When the aqueous conversion of [Mg(H3SiO4)(H2O)5]⁺ (octahedral, singlet, ligand bound by 1 O, protonated at O ×3) to [Mg(H3SiO4)(H2O)4]⁺ (trigonal bipyramidal, singlet, ligand bound by 1 O, protonated at O ×3) (balanced by liquid water; ligand, in any protonation state: silicate) is calculated with PBE0-D3(BJ)/SMD//B3LYP-D4 with no outer waters (remark: not checked against measurements), the standard free energy change ΔG° at 25 °C is 1.5 kJ/mol.
We ran LDA on polar o-Hf₀.₅Zr₀.₅O₂ with 12.5% of the cations replaced by In and 3.12% of the O sites left vacant as compensation (0 GPa, Hf₁₄Zr₁₄In₄O₆₂ quasirandom supercell, single configuration) (remark: not checked against measurements; the polar phase is strongly distorted) and found that its Hill-averaged bulk modulus is 221 GPa and its G_VRH is 86 GPa.
We ran DD-r2SCAN + one-dimensional multiphonon theory with HSE06 coupling on a Co atom occupying a Hf lattice site in monoclinic HfO₂ (M_tot = 4 μ_B at q = +1, M_tot = 5 μ_B at q = 0, metastable state at q = +1) (remark: the same atoms are lower as another defect; may be a broken-symmetry spin state; the carrier changes its orbital on the way; the host also self-traps holes; from an extrapolated curve; near or past the s-wave limit, so it only shows fast capture; such values missed their lab check badly, and real capture can be far faster) and found that its hole capture cross section by direct multiphonon emission at 300 K for the defect in charge state 0 is 5.2e-14 cm².
We ran harmonic transition-state theory on r2SCAN+rVV10//rev-vdW-DF2 on the reaction P2* → 2 P* on Si-terminated C54-TiSi2(111) (remark: the same calculation in rev-vdW-DF2 missed its lab check on barriers) and found that its log10 kf(200 °C) in s⁻¹ is 8.5, its log10 kf(300 °C) in s⁻¹ is 9.2, its log10 kf(400 °C) in s⁻¹ is 9.7 and its log10 of the reverse rate constant in s⁻¹ at 300 °C, per site at unit coverages is 7.2.
We ran r2SCAN on an In atom (neighbours O at 2.05, 2.09, 2.13 and 2.14 Å; nearest metal Ga at 3.24 Å; 2.21 Å from the defect) at an O vacancy (charge +1; the missing O was bonded to 1 In and 2 Ga; nearest metals Ga at 1.9 Å, In at 2.2 Å, Ga at 2.6 Å, Zn at 3.2 Å and Zn at 3.3 Å) in amorphous InGaZnO4 of low density (4.75 g/cm³) (remark: a learned potential made the glass; this form is never the stable one in HSE06) and found that its integrated s spin density within the atom's PAW sphere is 0.033 electrons, its p-orbital spin population in the atom's PAW sphere is 0.026 electrons and its d-orbital spin population in the atom's PAW sphere is 0.009 electrons.
We ran RPBE//rev-vdW-DF2 on the reaction Al(CH3)3* → Al(CH3)2* + CH3* on Al/Ni-terminated NiAl(110) precovered with 7.5 Cl per nm² (slab cell with a surface area of 0.94 nm²) (remark: the layer rearranges into a higher form than its reference, and a lower one may exist) and found that its Ea,rev (from separately adsorbed products) is 1.17 eV.
We ran HSE06 on interstitial C in wurtzite AlN (space group P63mc) (charge 0, spin 1, about Cs symmetry, nucleus: Al with 3 N at 1.86 to 1.87 Å and 1 C at 1.91 Å, 1.91 Å from the atom with the most spin, mean of 2 alike) (remark: the ground state is unsure; the isotropic part lacks core polarization) and found that its ²⁷Al isotropic hyperfine coupling constant is 77.3 MHz and its axial hyperfine coupling constant b of ²⁷Al with A∥ = a + 2b is 8.09 MHz.
We ran r2SCAN-D4//ωB97X-D3(BJ) on the gas-phase dissociative electron attachment e⁻ + NbO(OMe) → Nb(OMe)⁻ + O (remark: not checked against measurements) and found that its Eth (thermochemical, 0 K) is 7.06 eV.
We ran PBEsol on adsorbed atomic F on the (100) surface of Cu (space group Fm3̄m) (stepped (9 1̄ 1) surface without reconstruction, 11.4 Å terraces, step edges parallel to [011], one F for every 7.6 Å of step, at the terrace center and 2-fold coordinated by terrace Cu) and found that its height relative to the unrelaxed terrace is 1.48 Å and its shortest fluorine-copper distance is 1.95 Å.
We ran scalar-relativistic MP2 on a two-atom system of uncharged K and Pd in free space (zero of energy at infinitely separated atoms, lowest electronic state obtained) (remark: not checked against measurements) and found that its interatomic potential at 1.3 Å is 29.84 eV, its interatomic potential at 1.4 Å is 18.58 eV, its interatomic potential at 1.5 Å is 11.26 eV, its interatomic potential at 1.6 Å is 6.569 eV, its interatomic potential at 1.8 Å is 1.816 eV and its interatomic potential at 2 Å is 0.104 eV.
When an O atom (bonded to 3 Ga at 1.82 to 1.91 Å) in a-Ga₂O₃ (non-defective cell, melt-quench realization 4) is calculated with r2SCAN (remark: such values missed their lab check; a learned potential made the glass), the C_Q (e²qQ/h) of ¹⁷O is 6.71 MHz and the ηQ is 0.11.
We ran PBEsol ΔSCF on r2SCAN geometries on an O atom occupying a N lattice site paired with an O interstitial in beta-N₄Si₃ (charge -1, on the N site with 3 Si at 1.73 Å, atom: O with 2 Si at 1.64 Å, part of the defect) (remark: such values missed their lab check) and found that its O 1s core-level shift with respect to O_N in the +1 charge state is -2.68 eV.
We ran PBE0-D3(BJ)/SMD//B3LYP-D4 with no outer waters on the aqueous conversion of [MoOF3(OH)2]²⁻ (octahedral, doublet) to [MoO2F3]²⁻ (trigonal bipyramidal, doublet) (atom balance closed with H2O(liq)) (remark: not checked against measurements) and found that its standard free energy change ΔG° at 25 °C is 9.5 kJ/mol.
We ran r2SCAN on the N dopant at the O site of amorphous In-Ga-O with cation ratio In:Ga = 1:1 (original O-site coordination: 1 Ga + 2 In at 1.81, 2.05 and 2.21 Å, respectively) (remark: a learned potential made the glass; not checked against measurements, and a related check on crystals missed; one site in one model) and found that its energy of the oxygen vacancy filling reaction with half a molecule of N₂ (defect charge 0 unfilled and -1 filled, Fermi level at the conduction band minimum, negative if favoured) is 1.19 eV and its energy of the oxygen vacancy filling reaction with half a molecule of N₂ (defect charge +2 unfilled and -1 filled, Fermi level at the conduction band minimum, negative if favoured) is 1.45 eV.
We ran rev-vdW-DF2//r2SCAN+rVV10 on the reaction Zn(acac)* + F* + Sn(acac)2(g) → Zn(acac)2* + SnF(acac)(g) at the added Zn atom (originally bonded to 5 F) on ZnF₂(110) with a single ZnF₂ unit added (1.65 nm² slab cell) (remark: not checked against measurements) and found that its ΔE of ligand uptake is -0.53 eV.
We ran transition-state theory on CCSD(T)//PBE0-D3(BJ) on the gas-phase reaction Ge2H6 + NH3 → GeH2(GeH3)(NH2) + H2 (remark: not checked against measurements; the barrier from the reactants' complex may be much higher) and found that its log10 of the effective first-order rate constant in s⁻¹ for 100 Pa of coreactant at 200 °C is -20.1, its log10 of the effective first-order rate constant in s⁻¹ for 100 Pa of coreactant at 300 °C is -16.0 and its log10 of the effective first-order rate constant in s⁻¹ for 100 Pa of coreactant at 400 °C is -13.0.